Computed values

Within DFT-HSE06, a neutral Pt interstitial in La3PtSi3 (P-1) (28-atom cell, from the pure elements) (remark: doubtful: it includes the strain energy of another functional's geometry) is found to have a defect formation energy of 0.2 eV.
Neutral antisite Zn on the Mg sublattice (site 2 of 2) in tetragonal Cd2 Mg3 Te6 Zn1 (P4̄m2) (supercell size: 48 atoms, reference: pure elements) was studied in MACE-MPA-0+D3(BJ) (machine-learned potential), where its defect formation energy equals 0.9 eV.
Within DFT-HSE06, neutral antisite In on the Hg sublattice (11-fold site) in monoclinic Ba3 Hg10 In1 (C2/m) (supercell size: 28 atoms, reference: pure elements) (remark: doubtful: it includes the strain energy of another functional's geometry) is found to have a defect formation energy of 0.0 eV.
A neutral P vacancy defect in orthorhombic Ir1 Mg1 P1 (Pnma) (supercell size: 24 atoms, reference: pure elements) was studied in DFT-PBEsol, where its defect formation energy equals 1.2 eV.
A neutral In vacancy defect (site 3 of 5) in trigonal Ga1 In5 P4 Sb2 (P3m1) (supercell size: 36 atoms, reference: pure elements) was studied in vdW-DF (remark: doubtful: it includes the strain energy of another functional's geometry), where its defect formation energy equals -0.2 eV.
Within DFT-r2SCAN, a neutral H interstitial in tetragonal Ge2 Ir1 Ti2 (P4/mnc) (supercell size: 40 atoms, reference: pure elements) is found to have a defect formation energy of 0.1 eV.
Within PET-OMat-S+D3(BJ) (machine-learned potential), a neutral Br vacancy in RbLiAg2Br4 (I222) (32-atom cell, from the pure elements) is found to have a defect formation energy of 3.1 eV.
Within DFT-PBEsol, a neutral O vacancy defect (site 4 of 7) in monoclinic Al2 Ge1 O7 Si1 (Cc) (supercell size: 44 atoms, reference: pure elements) is found to have a defect formation energy of 4.8 eV.
A neutral Mo vacancy defect (site 1 of 3) in trigonal C2 Ga2 Mn1 Mo3 (P3m1) (supercell size: 32 atoms, reference: pure elements) was studied in DFT-HSE06 (remark: doubtful: it includes the strain energy of another functional's geometry), where its defect formation energy equals 1.8 eV.
Within SevenNet-0 (machine-learned potential), a neutral Li interstitial in tetragonal Cu1 Ga1 Se4 Si1 (I4̄) (supercell size: 35 atoms, reference: pure elements) is found to have a defect formation energy of -1.7 eV.
A neutral H interstitial in LiLuTe2 (P-3m1) (36-atom cell, from the pure elements) was studied in PBEsol+D3(BJ) (remark: doubtful: it includes the strain energy of another functional's geometry), where its defect formation energy equals 0.9 eV.
Within PET-MAD-S 1.6 (machine-learned potential), a neutral Te vacancy defect (next to 1 Hg and 3 Mg) in monoclinic ordered Mg₀.₅Hg₀.₂₅Zn₀.₂₅Te (Pm) (supercell size: 32 atoms, reference: pure elements) is found to have a defect formation energy of 2.4 eV.